Relaxed structures from a DFT study of these cases:
- tricarbonyl(trimethylenemethane)ruthenium adsorbed on a full inhibitor layer of butylphosphonic acid (bound by BuPO3H2 + OH* → PC4H10O3* + H2O; 3.8 per nm²) on a disordered RuO2 layer on Ru(0001), with 3.8 OH per nm² (a model of ruthenium's native oxide)
- the reaction [C4H11O3P]* + Ru(tmm)(CO)3 → [C4H11O3P]Ru(tmm)(CO)2* + CO (Ru(tmm)(CO)3 = tricarbonyl(trimethylenemethane)ruthenium) at a full inhibitor layer of butylphosphonic acid (bound by BuPO3H2 + OH* → PC4H10O3* + H2O; 3.8 per nm²) on a disordered RuO2 layer on Ru(0001), with 3.8 OH per nm² (a model of ruthenium's native oxide)
- the reaction Ru(tmm)(CO)3 → Ru(tmm)(CO)2* + CO (Ru(tmm)(CO)3 = tricarbonyl(trimethylenemethane)ruthenium) at a full inhibitor layer of butylphosphonic acid (bound by BuPO3H2 + OH* → PC4H10O3* + H2O; 3.8 per nm²) on a disordered RuO2 layer on Ru(0001), with 3.8 OH per nm² (a model of ruthenium's native oxide)
- tricarbonyl(trimethylenemethane)ruthenium adsorbed on a full inhibitor layer of butylphosphonic acid (bound by BuPO3H2 + OH* → PC4H10O3* + H2O; 3.8 per nm²), less one molecule per cell, on a disordered RuO2 layer on Ru(0001), with 3.8 OH per nm² (a model of ruthenium's native oxide)
- the reaction [C4H11O3P]* + Ru(tmm)(CO)3 → [C4H11O3P]Ru(tmm)(CO)2* + CO (Ru(tmm)(CO)3 = tricarbonyl(trimethylenemethane)ruthenium) at a full inhibitor layer of butylphosphonic acid (bound by BuPO3H2 + OH* → PC4H10O3* + H2O; 3.8 per nm²), less one molecule per cell, on a disordered RuO2 layer on Ru(0001), with 3.8 OH per nm² (a model of ruthenium's native oxide)
- the reaction Ru(tmm)(CO)3 → Ru(tmm)(CO)2* + CO (Ru(tmm)(CO)3 = tricarbonyl(trimethylenemethane)ruthenium) at a full inhibitor layer of butylphosphonic acid (bound by BuPO3H2 + OH* → PC4H10O3* + H2O; 3.8 per nm²), less one molecule per cell, on a disordered RuO2 layer on Ru(0001), with 3.8 OH per nm² (a model of ruthenium's native oxide)
- the reaction O-H* + Ru(tmm)(CO)3 → O-Ru(CO)3(tmm·H)* (Ru(tmm)(CO)3 = tricarbonyl(trimethylenemethane)ruthenium) at a full inhibitor layer of butylphosphonic acid (bound by BuPO3H2 + OH* → PC4H10O3* + H2O; 3.8 per nm²), less one molecule per cell, on a disordered RuO2 layer on Ru(0001), with 3.8 OH per nm² (a model of ruthenium's native oxide)

They can include metastable forms and reference structures, such as a clean host or a free molecule. Learned potentials proposed many of the starting structures, and made any amorphous part.

A slab (C27H57O48P5Ru92, net moment 1.4 μB), relaxed in r2SCAN+rVV10 with the first 25 atoms held:
229
Lattice="13.485 0 0 -6.7425 11.6784 0 0 0 35" pbc="T T F"
Ru 1.348 0.779 6
Ru 4.045 0.779 6
Ru 6.742 0.779 6
Ru 9.439 0.779 6
Ru 12.136 0.779 6
Ru 0 3.114 6
Ru 2.697 3.114 6
Ru 5.394 3.114 6
Ru 8.091 3.114 6
Ru 10.788 3.114 6
Ru -1.349 5.45 6
Ru 1.348 5.45 6
Ru 4.045 5.45 6
Ru 6.742 5.45 6
Ru 9.439 5.45 6
Ru -2.697 7.786 6
Ru 0 7.786 6
Ru 2.697 7.786 6
Ru 5.394 7.786 6
Ru 8.091 7.786 6
Ru -4.046 10.121 6
Ru -1.349 10.121 6
Ru 1.348 10.121 6
Ru 4.045 10.121 6
Ru 6.742 10.121 6
Ru 5.388 1.553 8.032
Ru 10.79 1.551 8.047
Ru -1.346 3.914 8.038
Ru 1.349 3.895 8.032
Ru 6.738 3.89 8.034
Ru 9.428 3.888 7.999
Ru -2.674 6.238 8.032
Ru -0.02 6.241 8.043
Ru -4.041 8.539 8.03
Ru 1.35 8.58 8.05
Ru 6.743 8.555 8.013
Ru -5.374 10.915 8.031
Ru 5.382 10.917 8.031
Ru 0.015 1.546 8.052
Ru 8.091 1.549 8.066
Ru 2.687 1.565 8.086
Ru 4.034 3.899 8.056
Ru 2.724 6.234 8.054
Ru 5.403 6.211 8.071
Ru 8.072 6.25 8.06
Ru -1.347 8.582 8.077
Ru 4.069 8.585 8.06
Ru -2.697 10.893 8.053
Ru -0.012 10.872 8.086
Ru 2.69 10.879 8.088
Ru 10.713 3.089 10.043
Ru 1.349 5.517 10.047
Ru 9.433 5.454 10.026
Ru 6.788 10.247 10.015
Ru 6.722 0.742 10.127
Ru 4.067 0.854 10.146
Ru 12.186 0.858 10.149
Ru 5.381 3.099 10.075
Ru 8.064 3.055 10.131
Ru -0.042 3.183 10.052
Ru 6.768 5.369 10.132
Ru 5.431 7.695 10.143
Ru -2.692 7.784 10.133
Ru 0.014 7.779 10.13
Ru 2.766 7.777 10.101
Ru -4.058 10.107 10.081
Ru 1.317 0.812 10.201
Ru 9.457 0.86 10.157
Ru 2.625 3.148 10.182
Ru 4.1 5.446 10.158
Ru -1.311 5.453 10.221
Ru 8.173 7.823 10.157
Ru 1.24 10.01 10.219
Ru 4.219 10.072 10.216
Ru -1.362 10.109 10.264
O 2.638 10.78 11.366
O 9.396 2.505 11.576
O -0.696 4.156 11.752
O 9.486 5.157 11.92
O 6.891 0.634 12.092
O 4.071 1.206 12.07
O 12.077 1.308 12.078
O 2.203 3.378 12.13
O 1.302 5.916 12.052
O 5.674 7.346 12.07
O 3.068 7.879 12.055
O 4.996 10.028 12.088
O -2.361 10.195 12.069
O 1.258 1.022 12.213
O 6.906 4.866 12.247
O 8.416 7.767 12.184
Ru 6.708 8.95 12.221
Ru 6.461 11.435 12.274
Ru -3.974 11.473 12.273
Ru 4.099 3.181 12.395
Ru 7.018 2.552 12.473
O 4.212 5.225 12.466
Ru -0.129 7.416 12.639
Ru -2.897 8.22 12.639
Ru -2.191 5.384 12.751
Ru 1.934 9.366 12.791
O -5.529 10.312 12.784
Ru -0.495 10.542 12.863
Ru 0.752 4.333 13.124
Ru 8.29 5.923 13.213
Ru 2.774 6.428 13.282
O 5.524 2.822 13.46
Ru 5.819 5.993 13.474
O -1.228 8.693 13.522
Ru 8.944 2.697 13.622
O 10.909 3.656 13.577
O 10.106 1.206 13.718
O -0.534 5.766 13.718
O -3.351 6.645 13.721
O 1.394 7.753 13.822
Ru 11.845 1.998 13.943
O 0.995 10.459 13.941
O -0.035 2.925 13.996
O 12.715 0.206 14.274
O 8.537 4.402 14.275
O 6.022 9.037 14.294
O 3.484 9.518 14.348
O -3.686 11.251 14.25
O 5.523 0.053 14.365
O 4.366 7.11 14.471
O 2.154 4.855 14.581
H 7.132 7.802 14.598
H 5.347 11.213 14.585
O 7.249 6.825 14.67
P 4.629 8.644 14.831
O 5.784 4.7 15.022
P 4.176 0.249 15.089
O 3.921 1.726 15.359
H 2.913 11.322 15.387
O 8.768 2.291 15.628
H -1.652 9.285 15.786
O 11.338 2.134 15.899
H 2.719 2.545 15.929
H -0.528 4.386 15.945
P 1.843 4.615 16.13
H 0.012 6.055 16.111
H 0.843 8.614 16.13
H 5.089 2.536 16.189
O 9.854 0.035 16.258
P 9.948 1.613 16.334
O 1.954 3.079 16.329
H 8.385 4.564 16.446
H 0.134 10.981 16.414
P 6.019 4.511 16.516
C 0.145 5.042 16.501
C 4.771 8.713 16.619
C -1.655 9.827 16.738
H 5.408 10.791 16.686
C -2.586 11.041 16.665
O 5.735 2.999 16.806
H 6.714 9.633 16.809
H -3.634 10.767 16.824
H 7.717 6.977 16.928
H 5.141 7.734 16.943
O 2.735 5.476 16.961
H 3.756 8.811 17.013
C 0.724 9.038 17.131
C 5.685 9.83 17.128
C -0.231 10.221 17.113
C 7.644 4.834 17.199
H 4.079 5.422 17.163
H 4.414 0.089 17.443
O 5.116 5.42 17.379
H -3.485 6.301 17.53
H -2.039 9.126 17.486
H 1.713 9.338 17.483
C 7.859 6.25 17.731
H 0.367 8.244 17.795
H -0.787 2.941 17.913
H 7.737 4.116 18.022
C -0.197 5.004 17.996
H 7.66 1.791 18.067
C 9.815 1.921 18.083
H -1.183 5.47 18.107
H -0.258 10.696 18.102
H 9.925 3.003 18.211
C 9.252 6.426 18.322
H -4.263 8.593 18.272
H 7.11 6.473 18.494
H 8.462 0.33 18.603
H 10.678 1.453 18.568
C -0.247 3.603 18.599
H 0.508 5.63 18.553
C 5.63 9.969 18.644
H 13.065 0.348 18.674
C 8.496 1.421 18.671
H 0.764 3.193 18.674
O 3.468 2.591 18.936
H 4.598 10.181 18.945
H -5.884 10.84 18.899
C -4.074 7.787 18.987
H 9.438 5.634 19.058
H 5.892 9.01 19.108
C 6.56 11.067 19.143
O 3.167 7.289 19.421
H -3.07 7.928 19.392
C 3.651 3.449 19.668
H 8.698 7.9 19.808
H -1.958 3.928 19.895
C -0.916 3.604 19.966
C 3.459 6.33 19.97
H 6.151 1.88 20.058
C 8.314 1.86 20.118
H 8.425 2.948 20.182
H 6.491 11.193 20.226
H -0.907 2.611 20.422
H -0.411 4.29 20.65
O 6.965 5.035 20.635
H 6.833 0.367 20.652
H 9.114 1.434 20.734
C 6.953 1.453 20.665
C 5.826 4.949 20.733
Ru 3.95 4.791 21.006
H 6.813 1.794 21.693
H 1.53 3.575 21.921
C 2.021 4.518 22.121
H 1.386 5.396 22.123
H 3.613 2.421 22.562
C 4.059 3.39 22.749
C 3.202 4.522 22.927
C 3.874 5.782 23.013
H 3.281 6.688 23.033
H 5.021 3.383 23.246
H 4.831 5.829 23.517

A slab (C20H51O45P5Ru91, net moment 1 μB), relaxed in r2SCAN+rVV10 with the first 25 atoms held:
212
Lattice="13.485 0 0 -6.7425 11.6784 0 0 0 30" pbc="T T F"
Ru 1.348 0.779 6
Ru 4.045 0.779 6
Ru 6.742 0.779 6
Ru 9.439 0.779 6
Ru 12.136 0.779 6
Ru 0 3.114 6
Ru 2.697 3.114 6
Ru 5.394 3.114 6
Ru 8.091 3.114 6
Ru 10.788 3.114 6
Ru -1.349 5.45 6
Ru 1.348 5.45 6
Ru 4.045 5.45 6
Ru 6.742 5.45 6
Ru 9.439 5.45 6
Ru -2.697 7.786 6
Ru 0 7.786 6
Ru 2.697 7.786 6
Ru 5.394 7.786 6
Ru 8.091 7.786 6
Ru -4.046 10.121 6
Ru -1.349 10.121 6
Ru 1.348 10.121 6
Ru 4.045 10.121 6
Ru 6.742 10.121 6
Ru 5.388 1.554 8.032
Ru 10.79 1.551 8.046
Ru -1.344 3.914 8.037
Ru 1.349 3.895 8.032
Ru 6.738 3.89 8.035
Ru 9.428 3.888 7.998
Ru -2.674 6.238 8.033
Ru -0.02 6.241 8.044
Ru -4.041 8.538 8.029
Ru 1.35 8.58 8.05
Ru 6.742 8.555 8.013
Ru -5.374 10.915 8.031
Ru 5.382 10.917 8.031
Ru 0.014 1.546 8.052
Ru 8.09 1.549 8.067
Ru 2.687 1.565 8.087
Ru 4.034 3.899 8.056
Ru 2.723 6.233 8.054
Ru 5.403 6.211 8.071
Ru 8.071 6.25 8.061
Ru -1.347 8.582 8.077
Ru 4.069 8.585 8.06
Ru -2.697 10.893 8.052
Ru -0.012 10.872 8.085
Ru 2.69 10.879 8.089
Ru 10.714 3.091 10.04
Ru 1.348 5.517 10.048
Ru 9.432 5.454 10.027
Ru 6.787 10.247 10.015
Ru 6.722 0.742 10.127
Ru 4.067 0.853 10.148
Ru 12.185 0.858 10.147
Ru 5.379 3.1 10.075
Ru 8.064 3.055 10.135
Ru -0.042 3.183 10.052
Ru 6.767 5.369 10.133
Ru 5.431 7.695 10.143
Ru -2.693 7.784 10.132
Ru 0.013 7.779 10.131
Ru 2.765 7.778 10.1
Ru -4.057 10.106 10.08
Ru 1.315 0.813 10.201
Ru 9.458 0.862 10.156
Ru 2.625 3.149 10.184
Ru 4.099 5.446 10.158
Ru -1.312 5.452 10.22
Ru 8.173 7.823 10.158
Ru 1.239 10.011 10.218
Ru 4.219 10.072 10.215
Ru -1.362 10.109 10.263
O 2.637 10.782 11.365
O 9.407 2.513 11.571
O -0.695 4.155 11.755
O 9.485 5.164 11.92
O 6.893 0.632 12.091
O 4.07 1.203 12.072
O 12.079 1.314 12.076
O 2.2 3.377 12.131
O 1.3 5.915 12.053
O 5.679 7.341 12.069
O 3.068 7.884 12.051
O 4.995 10.026 12.087
O -2.361 10.189 12.065
O 1.258 1.02 12.214
O 8.417 7.768 12.185
Ru 6.709 8.948 12.221
O 6.904 4.864 12.251
Ru 6.457 11.437 12.274
Ru -3.977 11.467 12.267
Ru 4.094 3.176 12.399
Ru 7.015 2.552 12.471
O 4.211 5.223 12.466
Ru -0.129 7.417 12.641
Ru -2.896 8.216 12.641
Ru -2.191 5.388 12.751
Ru 1.935 9.369 12.792
O -5.534 10.314 12.782
Ru -0.496 10.541 12.862
Ru 0.749 4.33 13.128
Ru 8.288 5.92 13.219
Ru 2.776 6.431 13.277
O 5.526 2.829 13.46
Ru 5.814 5.99 13.479
O -1.228 8.693 13.525
Ru 8.942 2.692 13.609
O 10.907 3.651 13.567
O 10.104 1.197 13.716
O -0.536 5.766 13.72
O -3.352 6.643 13.726
O 1.398 7.755 13.82
Ru 11.837 1.998 13.943
O 0.993 10.461 13.942
O -0.033 2.923 14.009
O -3.686 11.225 14.24
O 12.683 0.195 14.273
O 8.536 4.402 14.278
O 6.03 9.031 14.29
O 3.493 9.528 14.344
O 5.516 0.062 14.354
O 4.366 7.115 14.465
H 5.281 11.216 14.542
O 2.155 4.863 14.574
H 7.134 7.789 14.613
O 7.248 6.812 14.685
P 4.634 8.647 14.826
O 5.731 4.708 15.037
P 4.163 0.262 15.065
O 3.884 1.741 15.29
H 2.899 11.328 15.405
O 8.762 2.292 15.618
H -1.684 9.315 15.794
O 11.332 2.14 15.898
H 2.791 2.65 15.947
H -0.466 4.339 15.961
P 1.885 4.724 16.142
H -0.034 6.041 16.115
H 0.803 8.625 16.107
H 5.043 2.539 16.151
O 9.849 0.044 16.272
P 9.94 1.623 16.334
H 8.316 4.596 16.398
H 0.123 11.003 16.392
O 2.138 3.223 16.466
P 5.96 4.505 16.53
C 0.163 5.041 16.513
C 4.776 8.721 16.614
C -1.672 9.867 16.74
H 5.424 10.797 16.653
C -2.59 11.091 16.66
O 5.663 2.989 16.801
H 6.721 9.635 16.806
H -3.638 10.834 16.84
O 2.726 5.713 16.879
H 5.144 7.744 16.943
H 3.76 8.823 17.004
H 7.543 6.958 17.085
C 0.702 9.056 17.106
C 5.69 9.842 17.114
C -0.24 10.249 17.097
C 7.598 4.8 17.192
H 4.05 5.515 17.166
H 4.433 0.15 17.42
O 5.076 5.411 17.408
H -3.573 6.318 17.374
H 1.7 9.351 17.439
H -2.057 9.179 17.498
C 7.809 6.182 17.808
H 0.348 8.27 17.779
H -0.769 2.931 17.939
H 7.647 1.749 18.018
H 7.734 4.027 17.955
C -0.176 4.99 18.009
C 9.799 1.948 18.08
H -1.173 5.432 18.123
H -0.25 10.727 18.085
H 9.899 3.032 18.197
C 9.253 6.39 18.248
H -4.299 8.555 18.271
H 8.481 0.346 18.647
H 13.067 0.38 18.631
H 10.663 1.493 18.577
H 0.82 3.176 18.624
C -0.193 3.585 18.604
H 0.514 5.631 18.568
C 5.623 10.005 18.627
C 8.478 1.44 18.66
H 7.14 6.308 18.663
H 9.549 5.579 18.926
C -4.039 7.731 18.942
H 4.589 10.231 18.913
H -5.889 10.869 18.885
H 5.874 9.053 19.109
C 6.554 11.106 19.117
H -3.007 7.876 19.267
H 8.804 7.81 19.823
H 6.078 1.8 19.99
C -0.788 3.568 20.005
H -1.817 3.938 20.002
C 8.235 1.938 20.079
H 8.264 3.034 20.087
H 6.478 11.248 20.197
H -0.797 2.559 20.424
C 6.898 1.455 20.624
H 6.86 0.364 20.651
H 9.053 1.608 20.73
H -0.214 4.203 20.685
H 6.719 1.822 21.636

A slab (C20H51O45P5Ru91, net moment 1.1 μB), relaxed in r2SCAN+rVV10 with the first 25 atoms held:
212
Lattice="13.485 0 0 -6.7425 11.6784 0 0 0 30" pbc="T T F"
Ru 1.348 0.779 6
Ru 4.045 0.779 6
Ru 6.742 0.779 6
Ru 9.439 0.779 6
Ru 12.136 0.779 6
Ru 0 3.114 6
Ru 2.697 3.114 6
Ru 5.394 3.114 6
Ru 8.091 3.114 6
Ru 10.788 3.114 6
Ru -1.349 5.45 6
Ru 1.348 5.45 6
Ru 4.045 5.45 6
Ru 6.742 5.45 6
Ru 9.439 5.45 6
Ru -2.697 7.786 6
Ru 0 7.786 6
Ru 2.697 7.786 6
Ru 5.394 7.786 6
Ru 8.091 7.786 6
Ru -4.046 10.121 6
Ru -1.349 10.121 6
Ru 1.348 10.121 6
Ru 4.045 10.121 6
Ru 6.742 10.121 6
Ru 5.389 1.554 8.03
Ru 10.79 1.552 8.047
Ru -1.345 3.914 8.038
Ru 1.349 3.897 8.031
Ru 6.738 3.89 8.035
Ru 9.427 3.888 8
Ru -2.674 6.238 8.031
Ru -0.019 6.242 8.044
Ru -4.041 8.539 8.027
Ru 6.743 8.555 8.014
Ru -5.372 10.916 8.03
Ru 5.381 10.917 8.03
Ru 0.015 1.546 8.051
Ru 8.09 1.549 8.067
Ru 2.685 1.563 8.085
Ru 4.035 3.901 8.057
Ru 2.724 6.234 8.055
Ru 5.404 6.212 8.072
Ru 8.071 6.25 8.06
Ru -1.346 8.582 8.078
Ru 1.351 8.58 8.052
Ru 4.07 8.585 8.062
Ru -2.697 10.892 8.052
Ru -0.012 10.872 8.087
Ru 2.69 10.879 8.089
Ru 10.712 3.091 10.042
Ru 1.35 5.518 10.049
Ru 9.434 5.455 10.025
Ru 6.787 10.249 10.014
Ru 6.72 0.744 10.127
Ru 4.068 0.857 10.143
Ru 12.185 0.856 10.144
Ru 5.384 3.1 10.073
Ru 8.062 3.055 10.136
Ru -0.041 3.184 10.052
Ru 6.768 5.368 10.135
Ru 5.434 7.697 10.146
Ru -2.695 7.786 10.128
Ru 0.015 7.779 10.134
Ru 2.767 7.777 10.104
Ru -4.056 10.107 10.082
Ru 1.313 0.815 10.207
Ru 9.457 0.863 10.157
Ru 2.624 3.149 10.173
Ru 4.101 5.448 10.159
Ru -1.311 5.452 10.218
Ru 8.174 7.825 10.156
Ru 1.24 10.011 10.222
Ru 4.22 10.072 10.215
Ru -1.361 10.109 10.266
O 2.642 10.784 11.364
O 9.4 2.512 11.572
O -0.682 4.166 11.753
O 9.492 5.171 11.918
O 6.88 0.642 12.09
O 4.074 1.217 12.064
O 12.068 1.306 12.07
O 2.215 3.384 12.125
O 1.309 5.921 12.056
O 5.689 7.343 12.074
O 3.08 7.879 12.058
O 5 10.028 12.086
O -2.37 10.2 12.07
O 1.248 1.039 12.212
O 8.423 7.773 12.185
Ru 6.714 8.952 12.221
O 6.905 4.861 12.262
Ru 6.462 11.439 12.275
Ru -3.978 11.49 12.258
Ru 4.111 3.19 12.391
Ru 6.998 2.561 12.483
O 4.221 5.229 12.475
Ru -0.121 7.419 12.649
Ru -2.894 8.219 12.635
Ru -2.181 5.397 12.746
Ru 1.946 9.367 12.793
O -5.525 10.32 12.782
Ru -0.492 10.535 12.849
Ru 0.765 4.335 13.126
Ru 8.297 5.924 13.217
Ru 2.782 6.428 13.289
O 5.503 2.815 13.492
O 10.911 3.652 13.54
Ru 5.826 5.994 13.49
O -1.228 8.698 13.521
Ru 8.936 2.698 13.611
O 10.102 1.208 13.723
O -0.526 5.766 13.726
O -3.344 6.649 13.724
O 1.403 7.759 13.831
Ru 11.84 2.006 13.927
O 1.008 10.478 13.92
O -0.025 2.921 13.983
O -3.737 11.359 14.242
O 12.686 0.206 14.276
O 8.553 4.41 14.277
O 6.035 9.038 14.284
O 5.517 0.002 14.358
O 3.496 9.532 14.352
O 4.373 7.122 14.473
O 2.17 4.841 14.582
H 7.148 7.799 14.607
H 5.29 11.229 14.562
O 7.262 6.823 14.684
P 4.642 8.656 14.831
O 5.779 4.705 15.05
P 4.186 0.176 15.116
H 2.937 11.383 15.43
O 4.033 1.621 15.559
O 8.773 2.312 15.628
H -0.334 9.503 15.693
O 11.352 2.203 15.874
H -0.388 4.22 15.895
H 2.869 2.592 16.041
P 1.911 4.667 16.15
H -0.088 5.927 16.2
H -2.976 9.787 16.195
O 9.912 0.096 16.292
P 9.972 1.679 16.338
H 5.143 2.496 16.275
H 8.38 4.576 16.387
O 2.139 3.157 16.451
P 6.033 4.528 16.546
C 0.177 4.913 16.518
C 4.806 8.721 16.62
C -2.613 10.757 16.551
H 6.785 9.588 16.654
C -0.486 9.387 16.767
O 5.76 3.028 16.873
O 2.762 5.638 16.898
H 5.107 7.715 16.927
H -1.094 8.48 16.89
H 5.508 10.765 16.87
H 7.682 6.988 17.037
H 1.394 8.341 17.047
H 3.807 8.894 17.03
C 5.816 9.749 17.138
C 7.68 4.829 17.184
H 4.129 5.509 17.18
H -3.444 6.218 17.186
H -3.391 11.169 17.201
H -0.673 11.489 17.219
H 1.491 10.091 17.289
C -1.279 10.578 17.294
O 5.152 5.464 17.408
C 0.863 9.21 17.446
C 7.967 6.215 17.755
H 7.801 4.071 17.964
H -1.259 4.462 18.033
C -0.187 4.694 17.995
H -3.984 8.533 18.009
C 9.89 2.039 18.08
C 9.447 6.371 18.095
H 9.935 3.129 18.164
H 11.976 1.637 18.386
H 8.904 1.72 18.429
H 0.326 3.807 18.383
H -1.483 10.433 18.361
H -0.423 6.769 18.462
H 0.754 9.063 18.525
H 7.359 6.378 18.65
C -3.721 7.73 18.702
C 5.982 9.65 18.65
H 10.922 0.302 18.825
H 9.743 5.577 18.794
H -5.464 10.371 18.756
C 11.028 1.39 18.871
C 0.09 5.898 18.885
H 1.157 6.133 18.863
H -2.66 7.831 18.94
H 6.248 8.62 18.913
H -6.673 11.641 18.903
H 5.019 9.846 19.136
C 7.041 10.608 19.176
H -4.289 7.892 19.622
C 11.07 1.843 20.328
C -0.376 5.674 20.316
H 7.125 10.557 20.264
H 11.228 2.928 20.361
H -1.452 5.475 20.353
H 8.936 1.991 20.744
H 11.949 1.392 20.799
H 0.134 4.819 20.767
H -0.181 6.547 20.942
H 9.629 0.402 21.071
C 9.823 1.477 21.121
H 9.931 1.747 22.172

A slab (C27H57O48P5Ru92, net moment 2.1 μB), relaxed in r2SCAN+rVV10 with the first 25 atoms held:
229
Lattice="13.485 0 0 -6.7425 11.6784 0 0 0 35" pbc="T T F"
Ru 1.348 0.779 6
Ru 4.045 0.779 6
Ru 6.742 0.779 6
Ru 9.439 0.779 6
Ru 12.136 0.779 6
Ru 0 3.114 6
Ru 2.697 3.114 6
Ru 5.394 3.114 6
Ru 8.091 3.114 6
Ru 10.788 3.114 6
Ru -1.349 5.45 6
Ru 1.348 5.45 6
Ru 4.045 5.45 6
Ru 6.742 5.45 6
Ru 9.439 5.45 6
Ru -2.697 7.786 6
Ru 0 7.786 6
Ru 2.697 7.786 6
Ru 5.394 7.786 6
Ru 8.091 7.786 6
Ru -4.046 10.121 6
Ru -1.349 10.121 6
Ru 1.348 10.121 6
Ru 4.045 10.121 6
Ru 6.742 10.121 6
Ru 5.387 1.553 8.032
Ru 10.79 1.55 8.047
Ru -1.346 3.913 8.037
Ru 1.349 3.895 8.031
Ru 6.738 3.889 8.035
Ru 9.427 3.888 8
Ru -2.675 6.238 8.033
Ru -0.02 6.242 8.042
Ru -4.041 8.538 8.031
Ru 1.349 8.579 8.049
Ru 6.742 8.555 8.013
Ru -5.374 10.915 8.031
Ru 5.383 10.917 8.032
Ru 0.015 1.546 8.052
Ru 8.091 1.55 8.067
Ru 2.688 1.563 8.087
Ru 4.035 3.899 8.056
Ru 2.724 6.235 8.052
Ru 5.404 6.21 8.07
Ru 8.072 6.25 8.061
Ru -1.347 8.582 8.077
Ru 4.07 8.586 8.059
Ru -2.697 10.894 8.053
Ru -0.011 10.872 8.086
Ru 2.691 10.878 8.087
Ru 10.714 3.089 10.041
Ru 1.348 5.519 10.043
Ru 9.433 5.453 10.028
Ru 6.788 10.247 10.017
Ru 6.721 0.744 10.126
Ru 12.189 0.859 10.15
Ru 5.383 3.097 10.077
Ru 8.063 3.054 10.137
Ru -0.043 3.185 10.051
Ru 6.768 5.369 10.134
Ru 5.431 7.694 10.142
Ru -2.692 7.784 10.134
Ru 0.011 7.78 10.13
Ru 2.768 7.78 10.098
Ru -4.057 10.106 10.08
Ru 1.319 0.812 10.2
Ru 4.066 0.855 10.152
Ru 9.458 0.86 10.156
Ru 2.626 3.149 10.176
Ru -1.313 5.449 10.211
Ru 4.1 5.446 10.159
Ru 8.172 7.822 10.158
Ru 1.24 10.011 10.219
Ru 4.219 10.072 10.217
Ru -1.361 10.107 10.259
O 2.638 10.785 11.366
O 9.406 2.504 11.571
O -0.674 4.164 11.757
O 9.487 5.156 11.922
O 1.298 5.937 12.042
O 6.888 0.635 12.09
O 4.069 1.208 12.078
O 12.089 1.316 12.078
O 2.205 3.382 12.121
O 5.682 7.334 12.067
O 3.063 7.891 12.052
O 4.991 10.024 12.092
O -2.357 10.19 12.061
O 1.261 1.015 12.214
O 8.414 7.767 12.184
Ru 6.706 8.946 12.221
O 6.899 4.867 12.251
Ru 6.455 11.434 12.277
Ru -3.975 11.464 12.273
Ru 4.098 3.183 12.398
O 4.203 5.226 12.447
Ru 7.011 2.55 12.479
Ru -0.134 7.432 12.648
Ru -2.898 8.223 12.644
Ru -2.184 5.395 12.747
Ru 1.931 9.379 12.798
O -5.534 10.31 12.778
Ru -0.496 10.545 12.859
Ru 0.767 4.349 13.114
Ru 8.285 5.921 13.211
Ru 2.767 6.439 13.266
O 5.53 2.866 13.478
Ru 5.798 5.993 13.476
O -1.236 8.701 13.537
Ru 8.952 2.683 13.611
O 10.928 3.664 13.56
O 10.125 1.21 13.709
O -0.527 5.776 13.72
O -3.352 6.644 13.72
O 1.394 7.765 13.829
Ru 11.864 2.017 13.938
O 0.987 10.467 13.946
O -0.005 2.933 14.005
O 5.51 0.077 14.333
O 12.739 0.228 14.286
O 8.533 4.388 14.258
O 6.016 9.048 14.3
O -3.678 11.176 14.25
O 4.347 7.13 14.436
O 3.481 9.54 14.39
O 2.205 4.829 14.59
H 7.125 7.805 14.586
H 5.385 11.238 14.63
O 7.237 6.828 14.658
P 4.626 8.649 14.837
P 4.163 0.231 15.064
O 5.617 4.807 15.132
O 3.86 1.712 15.279
H 3.001 11.341 15.457
O 8.793 2.271 15.615
H -0.36 4.289 15.809
O 11.368 2.21 15.889
H -1.441 9.366 15.894
H 5.175 2.428 16.028
H 2.861 2.552 15.952
P 1.92 4.634 16.121
H -0.016 5.968 16.19
O 9.972 0.082 16.307
P 9.993 1.664 16.346
H 1.071 8.885 16.265
H 0.213 11.236 16.321
H 8.335 4.442 16.355
O 2.219 3.168 16.488
P 5.99 4.38 16.543
C 0.199 4.936 16.486
O 5.897 2.817 16.601
C 4.799 8.611 16.629
H 6.76 9.498 16.737
C -2.526 11.083 16.672
H 7.837 6.861 16.79
C -1.47 9.979 16.802
H -3.538 10.701 16.838
O 2.764 5.642 16.91
H 5.14 7.598 16.871
H 5.46 10.656 16.943
C 7.638 4.741 17.136
H 3.797 8.718 17.054
C -0.078 10.527 17.102
H 3.776 5.362 17.171
C 0.963 9.422 17.213
C 5.777 9.64 17.199
H 4.391 0.182 17.423
H -3.425 6.013 17.445
H 1.938 9.837 17.475
O 5.017 5.009 17.574
C 7.923 6.158 17.62
H -1.767 9.308 17.615
H -1.311 4.406 17.894
C -0.248 4.67 17.931
H 7.763 4.037 17.966
H -3.977 8.406 18.008
H 0.689 8.696 17.983
H -0.12 11.096 18.038
C 9.853 2.046 18.078
H 9.859 3.139 18.139
C 9.323 6.26 18.219
H 0.261 3.789 18.335
H 8.863 1.708 18.404
H 7.181 6.458 18.366
H -0.625 6.712 18.442
H 11.938 1.751 18.532
C 5.911 9.52 18.713
C -3.884 7.644 18.786
H -5.531 10.225 18.828
H 10.923 0.37 18.921
C 10.967 1.464 18.947
C -0.069 5.864 18.858
H 0.981 6.168 18.873
H 2.343 4.19 18.955
H 9.434 5.512 19.012
H 6.155 8.483 18.973
H 6.75 11.497 19.02
H -2.878 7.715 19.206
H 4.943 9.729 19.183
C 6.979 10.456 19.261
H 3.11 6.524 19.449
C 5.819 2.752 19.64
H 8.89 7.885 19.58
O 6.268 1.692 19.687
C 2.878 3.863 19.834
Ru 5.057 4.47 19.756
H 2.722 2.838 20.146
H -1.615 5.326 20.279
C -0.549 5.573 20.271
C 3.63 6.127 20.314
H 7.069 10.376 20.346
C 10.859 1.956 20.386
H 10.87 3.051 20.386
C 6.629 5.253 20.417
H -0.006 4.728 20.702
H 9.888 1.659 20.797
C 3.3 4.827 20.793
H -0.527 1.733 20.875
H -0.403 6.432 20.929
O 7.53 5.679 21
H 4.037 6.851 21.008
H 11.97 0.339 21.308
C 11.983 1.431 21.266
C 4.243 4.297 21.749
H 4.109 3.279 22.095
H 11.901 1.807 22.286
H 4.682 4.977 22.469
O 7.436 2.307 25.923
C 7.917 2.537 26.914
